Computed values

formula, system, method, remark, nuclear quadrupole interaction constant C_Q(¹¹⁵In) [MHz]
"InGaZnO4 (amorphous, quench rate = 3 K/ps)", "In atom (bonded to 5 O at 2.06 to 2.20 Å), melt-quench model no. 3, without defects", LAK on r2SCAN geometries, "such values missed their lab check, which had only other elements; a learned potential made the glass", -252